Calculated properties

| Crystal | Space group | Case | Theory | Remark | Result |
|---|---|---|---|---|---|
| Co5AlO8 | #166 | T/K = 300 | r2SCAN+U | - | intragrain lattice thermal conductivity along a for a grain size of 100 nm 22 W/m·K; intragranular κ_lat along the b axis (grain size 100 nm) 22 W/m·K; single-grain lattice thermal conductivity κl (c axis, 100 nm grain) 21 W/m·K |
| BaZnS2 | #62 | p-type transport | r2SCAN + spin-orbit coupling | - | Seebeck coefficient at 600 K and a carrier concentration of 1e+18 cm⁻³ 623 μV K⁻¹; Seebeck coefficient at 600 K and a carrier concentration of 1e+19 cm⁻³ 425 μV K⁻¹; Seebeck coefficient at 600 K and a carrier concentration of 1e+20 cm⁻³ 234 μV K⁻¹; Seebeck coefficient at 600 K and a carrier concentration of 1e+21 cm⁻³ 78 μV K⁻¹ |
| Ca4Al2Si2O11 | #5 | - | DFT-r2SCAN | - | electron Fröhlich parameter αe 2.58; electron-polaron binding energy Eb 183 meV; electron polaron effective mass 0.87 m₀; mean LO phonon frequency ωLO 68 meV |
| Hg6Si2O7 | C2/m | - | DFT-r2SCAN | - | averaged Hg self-IFC 141 N/m; averaged Si self-IFC 676 N/m; averaged O self-IFC 271 N/m |
| mullite-type Al5O6(BO3) | - | - | DFT-r2SCAN | - | RMS atomic displacement (O, a axis, 298 K) 0.067 Å; rms displacement of O along the b axis at 298 K 0.078 Å; √⟨u_c²⟩ of O at 298 K 0.076 Å |
| GeNb3O6 | #193 | - | DFT-r2SCAN | has imaginary modes | softest phonon mode frequency (negative if unstable) -120 cm-1 |
| SrPdPt2O6 | #65 | - | HSE06 + spin-orbit coupling | - | S_undoped(900 K) with DOS scattering -648 μV K⁻¹ |
| YHfPd4Al2 | #187 | - | DFT-r2SCAN | - | superconducting gap Δ 0.034 meV; London length λL 49 nm; superconducting coherence length 2300 nm; phonon-enhanced Sommerfeld coefficient 15 mJ/(K² mol of formula units); density of states at the Fermi level for both spins 0.56 per eV per atom; plasma frequency ωp 4.7 eV |
| Cs2AsOF5 | #107 | - | DFT-r2SCAN | - | √⟨u_c²⟩ of Cs at 298 K 0.170 Å; root-mean-square displacement of cesium perpendicular to the c axis at 298 K 0.160 Å; √⟨u_c²⟩ of As at 298 K 0.148 Å; root-mean-square displacement of arsenic perpendicular to the c axis at 298 K 0.144 Å; √⟨u_c²⟩ of O at 298 K 0.150 Å; root-mean-square displacement of oxygen perpendicular to the c axis at 298 K 0.179 Å |
| Sr3CaO4 | #65 | electrons in the conduction band | HSE06 + spin-orbit coupling | - | Seebeck coefficient at 600 K and a carrier concentration of 1e+18 cm⁻³ -602 μV K⁻¹; Seebeck coefficient at 600 K and a carrier concentration of 1e+19 cm⁻³ -405 μV K⁻¹; Seebeck coefficient at 600 K and a carrier concentration of 1e+20 cm⁻³ -217 μV K⁻¹; Seebeck coefficient at 600 K and a carrier concentration of 1e+21 cm⁻³ -72 μV K⁻¹ |
| CeB4O6(OH)2Cl | #9 | - | r2SCAN+U | - | highest lattice vibrational frequency 3654 cm-1; highest zone-centre LO frequency 3654 cm-1; average phonon frequency 734 cm-1; Debye temperature from the first moment of the phonon density of states 1409 K; widest gap in the phonon density of states 2125 cm-1; zero-point vibrational energy 136.6 meV per atom |
| RbLi2(NH2)3 | #63 | - | r2SCAN+rVV10 | - | volume per atom 10.0 Å^3/atom |
| magnesium selenite | #62 | - | DFT-r2SCAN | - | RMS atomic displacement (Mg, a axis, 298 K) 0.082 Å; rms displacement of Mg along the b axis at 298 K 0.079 Å; √⟨u_c²⟩ of Mg at 298 K 0.081 Å; RMS atomic displacement (Se, a axis, 298 K) 0.065 Å; rms displacement of Se along the b axis at 298 K 0.071 Å; √⟨u_c²⟩ of Se at 298 K 0.063 Å |
| Y2Cu2O5 | Pnma | at 300 K | DFT-r2SCAN | - | lattice heat conductivity 6.7 W/m·K; isotopically pure κph 6.7 W/m·K; κ_lat (grain size 100 nm) 3.7 W/m·K; phonon thermal diffusivity Dph 2.7 mm²/s; heat capacity at constant volume (Cv) 2.44 MJ/(m³ K); heat-capacity-weighted anharmonic phonon linewidth as a percentage of frequency 2.5 |
| LaSiF7 | P21/c | at 300 K | DFT-r2SCAN | - | intragrain lattice thermal conductivity along a for a grain size of 100 nm 1.4 W/m·K; intragranular κ_lat along the b axis (grain size 100 nm) 1.5 W/m·K; single-grain lattice thermal conductivity κl (c axis, 100 nm grain) 1.6 W/m·K |
| MnTiVSe2S2 | #8 | - | r2SCAN and PBEsol+U | - | electronic part of the relative permittivity (εel) 17.6; ionic dielectric constant 9.33; index of refraction (n) 4.19; n_max − n_min 1.238; normal-incidence reflectance below the band gap 0.378; electronic polarizability 27.2 Å³ per formula unit |
| NiAs-type PtSb | #194 | - | DFT-r2SCAN | - | pressure derivative of the highest mode frequency 2.7 cm-1/GPa; mode Grüneisen parameter γ(ω_max) 2.04; min. Grüneisen γ (modes ≥ 50 cm-1) 1.7; bulk modulus B 136 GPa |
| YBO2Se | #36 | electrons in the conduction band | r2SCAN + spin-orbit coupling | - | Seebeck coefficient at 900 K and a carrier concentration of 1e+18 cm⁻³ -738 μV K⁻¹; Seebeck coefficient at 900 K and a carrier concentration of 1e+19 cm⁻³ -539 μV K⁻¹; Seebeck coefficient at 900 K and a carrier concentration of 1e+20 cm⁻³ -342 μV K⁻¹; Seebeck coefficient at 900 K and a carrier concentration of 1e+21 cm⁻³ -157 μV K⁻¹ |
| InGa2MoO6 | #15 | T/K = 300 | r2SCAN+U | - | intragrain lattice thermal conductivity along a for a grain size of 100 nm 6.9 W/m·K; intragranular κ_lat along the b axis (grain size 100 nm) 8.6 W/m·K; single-grain lattice thermal conductivity κl (c axis, 100 nm grain) 11 W/m·K |
| Ba(OH)Br·2H2O | #129 | - | r2SCAN and r2SCAN+rVV10 | - | highest LO frequency of the IR-active modes 3839 cm-1 |
| GaRhS3 | Pnma | - | DFT-r2SCAN | - | F_vib including zero-point energy at 50 K 46 meV per atom; F_vib including zero-point energy at 100 K 44 meV per atom; F_vib including zero-point energy at 200 K 31 meV per atom; F_vib including zero-point energy at 298 K 10 meV per atom; F_vib including zero-point energy at 600 K -97 meV per atom; F_vib including zero-point energy at 1000 K -296 meV per atom |
| cesium sodium hexacyanocobaltate(III) | #14 | - | DFT-r2SCAN | - | RMS atomic displacement (N, a axis, 298 K) 0.198 Å; rms displacement of N along the b axis at 298 K 0.198 Å; √⟨u_c²⟩ of N at 298 K 0.197 Å |
| C3H3MnNaO6 | #198 | - | r2SCAN+U+rVV10 and HSE06 | - | elastic modulus c11 36.5 GPa; elastic modulus c12 5.8 GPa; elastic modulus c44 8.4 GPa |
| hexagonal lithium cadmium borate | - | - | DFT-r2SCAN | - | max. EO coefficient rij 1.40 pm/V; max. electro-optic FOM (n³r) 8.10 pm/V; largest n³r divided by the dielectric constant along the field 1.12 pm/V |